Simulation summary

Crystal  System  Functional  Remark  log10 of the Eyring rate constant per bond (s⁻¹) in pure water at 80 °C  log10 of the Eyring rate constant per bond (s⁻¹) in pure water at 160 °C
Ge-O bond-breaking step in wet etching of GeO2 (modeled by the Ge(OH)3-OGe(OH)3 cluster) by liquid water  no further explicit waters, etchant at 1 mol/L, direct path with no adduct  r2SCAN-D4/SMD//B3LYP-D4  this method missed its lab check; the change with temperature is unreliable  -1.6  0.1